Simulation summary

1. PaNS in P4/nmm: r2SCAN me* (DOS) 0.95 m₀, effective density of states in the conduction band at 300 K 2.3e+19 cm⁻³, energy difference between the first and second conduction bands 0.50 eV, hole effective mass mh* 0.29 m₀, hole density-of-states effective mass 0.48 m₀, valence-band effective DOS at 300 K 8.3e+18 cm⁻³
2. HfIrAl in P-62m: r2SCAN calculated energy gap including spin-orbit interaction 0.00 eV